tetragonal RhPt8 in I4/mmm, uniaxial [001] strain of +1.5% by WC → calculated electronic band gap 0.00 eV
rhombohedral Hf3TiSe8 in R-3m, pressure: 4.5 GPa by r2SCAN+D3(BJ) → mean atomic volume 22.6 A^3/atom
tetragonal CuRuSi2 in P4/mmm, fixed CuRuAl2 cell by DFT (r2SCAN) → avg. NN distance rNN 2.554 Å, ⟨dNN⟩ (Si site, 14-fold coordination) 2.747 Å
Co2AgCu3 in P4/mmm by r2SCAN+rVV10 → mean atomic volume 12.2 A^3/atom
trigonal RbNiO6I in P312, pressure: 4.5 GPa by DFT-PBEsol → median optical transition energy 3.715 eV
Hf3B2N in P-3m1, +1.2% uniaxial strain along [0001] by hybrid DFT (HSE06) → DOS within ~0.2 eV of EF 0.238 states/eV per atom, strain energy Es 1.728 meV atom⁻¹, uniaxial stress σ (positive in tension) 3.575 GPa
In2Ga3Al3As8 in P3m1, P3m1 order with 0% unlike pairs by DFT (r2SCAN) → energy difference ΔE with respect to the P3m1 arrangement having 20% dissimilar-atom pairs -1.413 meV atom⁻¹
HfWO5 in Pm, -1% biaxial strain in the (001) plane by PET-OMat-S (machine-learned potential) → strain energy Es 3.522 meV atom⁻¹, mean biaxial stress (tension positive) -4.310 GPa
trigonal Co2AlIn in P-3m1 by DFT (LDA) → DOS within ~0.4 eV of EF 0.676 states/eV per atom, near-EF spin polarization 0.94 %, largest on-site spin moment 0.321 μ_B
orthorhombic FrKMnF5 in Pmmm by DFT (r2SCAN) (remark: doubtful) → direction-averaged hole mass mh (harmonic mean) 2.650 m₀
monoclinic Hg2TlAlCl4 in Cm by optB86b-vdW (remark: doubtful: it includes the strain energy of another functional's geometry) → formation energy from the elements -1.14 eV/atom
tetragonal YSc2InC in P4/mmm by WC → DOS within ~0.2 eV of EF 0.211 states/eV per atom
tetragonal Ba2Ni3Sb2O2 in I4/mmm by DFT-PBEsol → mean atomic volume 19.1 A^3/atom
hexagonal PdIn in P6/mmm by hybrid DFT (HSE06) → bulk modulus K 106 GPa
orthorhombic Co2Pt in Cmcm, uniaxial [100] strain of -3.6% by MS-PBEl → DOS within ~0.2 eV of EF 0.690 states/eV per atom, near-EF spin polarization -61.05 %, largest on-site spin moment 1.909 μ_B
tetragonal VPt4Ge3 in I4/mmm by DFT-PBEsol → crystal density 14.30 g/cm³, avg. NN distance rNN 2.652 Å, unit-cell edge length a 4.703 Å, length of lattice vector c 11.02 Å, ⟨dNN⟩ (Pt site, 8-fold coordination) 2.706 Å